Calculated properties

Crystal & Space group & System & Functional & Remark & Result \\
\hline
tetragonal titanium tantalum tungsten nitride Ti₂TaWN₄ & #139 & - & PBEsol & - & electronic density of states near the Fermi level (within about 0.2 eV) 0.466 states/eV per atom; G_H 160.0 GPa; polycrystalline Young's modulus (Hill) 415.0 GPa; elastic stiffness c11 737.1 GPa; elastic stiffness c12 137.0 GPa; elastic stiffness c13 137.4 GPa \\
orthorhombic CrNi₅ intermetallic & #65 & cell parameters taken from WNi₅ & PBEsol & without LO-TO splitting & maximum zone-center phonon frequency (no LO-TO splitting) 257 cm⁻¹ \\
hexagonal NaCaCO₃F & #187 & - & HSE06 & - & mean atomic volume 13.5 Å3/atom \\
monoclinic ordered Hf₀.₅Zr₀.₅O₂ & #13 & - & LDA & - & calculated energy gap 4.05 eV \\
triclinic SiAsS & #2 & under uniaxial strain of -1.2% in the [100] direction & DD-r2SCANH & - & calculated min. direct gap 2.948 eV \\
cubic TaRuBi intermetallic & #216 & - & SCAN+rVV10 & - & electron effective mass 0.20 m₀ \\
tetragonal CaHfTiPt₂ intermetallic & #119 & - & r2SCAN+SOC & - & mean atomic volume 21.3 Å3/atom \\
Be2Mg2SeTe3 & P-4m2 & - & r²SCAN & - & lowest Γ-point phonon frequency excluding acoustic modes (imaginary reported as negative) 40.57 cm⁻¹ \\